Within r2SCAN with half a core hole, an O atom (neighbours Ga at 1.96 Å (which has 5 O), Zn at 1.97 Å (4 O), Zn at 2.04 Å (5 O), In at 2.32 Å (6 O)) in a-InGaZnO (In:Ga:Zn = 3:2:1) (quenched, defect-free, sample ID 3, 1 eV broadening applied, energy calibrant: measured ZnO peak) (remark: not checked against measurements; a learned potential made the glass) is found to have an absolute height of the 1st of 3 peaks in the oxygen K-edge absorption spectrum of 0.93 Mb, an O K-edge absorption cross section at the 2nd of 3 peaks of 1.18 Mb and a σ_abs at the 3rd of 3 O K-edge peaks of 0.48 Mb.